| Formula | Symmetry | System | Functional | Substitution energy E_sub [eV] |
|---|---|---|---|---|
| Fe2 Si1 | No. 164 | Os substituting for Fe (next to 8 Fe), 1/24 substitution | MACE-MPA-0 (machine-learned potential) | 1.51 |
| Ba2AgO6I | R-3 | Te substituting for I, 1 in 4 | DFT-PBEsol | -1.70 |